Calculated properties

ordered Mg₀.₅Zn₀.₅Se₀.₇₅S₀.₂₅ in C2
functional: GGA-PBEsol
formation energy: -0.97 eV/atom